DFT results

[ωB97X-D3(BJ)] gas-phase reaction CH3C(O)OH + cyclo[OSiH2OSiH2OSiH2OSiH2] → CH3C(O)OSiH2OSiH2OSiH2OSiH2OH, second reactant: a molecular model of a siloxane ring of four Si; surface modeled: silica: Hirshfeld charge of the reaction-site Si atom in the product = 0.49 e
[ωB97X-D3(BJ)] gas-phase reaction C6H5NH2 + cyclo[OSiH2OSiH2] → C6H5NHSiH2OSiH2OH, second reactant: a molecular model of a siloxane ring of two Si; surface modeled: silica: Hirshfeld charge of the reaction-site Si atom in the product = 0.45 e
[ωB97X-D3(BJ)] insertion reaction SiH2I2 + SiH2 → SiH2ISiH2I in the gas phase: Hirshfeld charge of the reaction-site Si atom in the product = 0.19 e
[ωB97X-D3(BJ)] gas-phase reaction H2O + cyclo[OSiH2OSiH2OSiH2OSiH2] → HOSiH2OSiH2OSiH2OSiH2OH, second reactant: a molecular model of a siloxane ring of four Si; surface modeled: silica: Hirshfeld charge of the reaction-site Si atom in the product = 0.49 e
[ωB97X-D3(BJ)] gas-phase reaction CH3CH2OH + cyclo[OSiH2OSiH2] → CH3CH2OSiH2OSiH2OH, second reactant: a molecular model of a siloxane ring of two Si; surface modeled: silica: Hirshfeld charge of the reaction-site Si atom in the product = 0.47 e
[ωB97X-D3(BJ)] the gas-phase reaction HCl + cyclo[NHSiH2NHSiH2] → NH2SiH2NHSiH2Cl, second reactant: a molecular model of a silazane ring of two Si; surface modeled: silicon nitride: Hirshfeld charge of the reaction-site Si atom in the product = 0.38 e
[ωB97X-D3(BJ)] gas-phase reaction CH3C(O)OH + Si(O)(OSiH3)2 → Si(OH)(OSiH3)2(OC(O)(CH3)), second reactant: a molecular model of a silanone, which is an Si=O; surface modeled: silica: Hirshfeld charge of the reaction-site Si atom in the product = 0.61 e
[ωB97X-D3(BJ)] gas-phase reaction HCl + Si(O)(OSiH3)2 → SiCl(OH)(OSiH3)2, second reactant: a molecular model of a silanone, which is an Si=O; surface modeled: silica: Hirshfeld charge of the reaction-site Si atom in the product = 0.55 e